Simulation summary

Formula & Space group & System & Theory & Formation energy [eV] \\
\hline
Ag$_2$CaGe$_2$ & I4/mmm & neutral vacant Ag site ($\mathrm{Va_{Ag}}$), 25-atom cell, from the pure elements & DFT-r2SCAN & 0.86 \\
GaIn$_6$P$_6$Sb & Cm & neutral antisite Sb on the In sublattice ($\mathrm{Sb_{In}}$) (site 6 of 6), 42-atom cell, from the pure elements & DFT-r2SCAN & 2.46 \\